{"compound": "H₂O on β-Si₃N₄(0001) with surface coverages of 6.0 OH/nm² and 6.0 NH/nm²", "system": "undissociated, 0.67 molecules/nm²", "method": "HSE06-D3//r²SCAN+rVV10", "remark": "not checked against measurements; the surface is metastable, as it has a lower form", "adsorption energy (negative if bound) [eV]": -0.58}
{"compound": "antipolar Pbca phase of Hf₀.₅Zr₀.₅O₂ with Mg substituted on 3.12% of the cation sites and 1.56% of the O sites vacant for charge compensation", "system": "coherent with the (111) plane of the polar phase at +1% biaxial strain, in its own most stable orientation, one SQS supercell (Zr₁₆Hf₁₅MgO₆₃)", "method": "r²SCAN+rVV10", "effective coordination number of Mg": 5.9, "mean bond length of Mg [Å]": 2.144, "effective coordination number of Hf": 6.7, "mean bond length of Hf [Å]": 2.136, "effective coordination number of Zr": 6.8, "mean bond length of Zr [Å]": 2.157}